DFT results

crystal & space group & functional & remark & minimum optical phonon frequency ω$_{min}$ at the Γ point (imaginary modes negative) [cm⁻¹] \\
\hline
Ba2AgCu & P21/m & DFT (PBEsol) & - & 39.35 \\
HgBiAs & No. 156 & DFT (PBEsol) & - & 65.74 \\
Zr$_{5}$In$_{3}$ & No. 69 & PET-OMAD-S (machine-learned potential) & doubtful: it relaxed to a cell whose proportions differ from the given one's by over 8% & 75.81 \\
BaTlSb & No. 186 & PET-OMat-S (machine-learned potential) & - & 37.57 \\
ZnAl$_{4}$As$_{4}$Se & No. 160 & MACE-MPA-0+D3(BJ) (machine-learned potential) & - & 45.35 \\
Sc$_{2}$RuNi & No. 123 & DFT (PBEsol) & - & 143.7 \\
ZrPtIn & No. 216 & PET-OMat-S (machine-learned potential) & - & 129.5 \\
Pd$_{4}$AuCu & No. 123 & DFT (PBEsol) & - & 67.41 \\
LaPtPdIn & P63mc & DFT (PBEsol) & - & 49.64 \\
Ti$_{3}$CuGa$_{3}$ & No. 12 & PET-OMat-S (machine-learned potential) & - & 67.96 \\
ScAsS & No. 129 & PET-OMat-S (machine-learned potential) & - & 81.81 \\
ordered Mg$_{0.2}$Cd$_{0.8}$Se & No. 8 & DFT (PBEsol) & - & 38.73 \\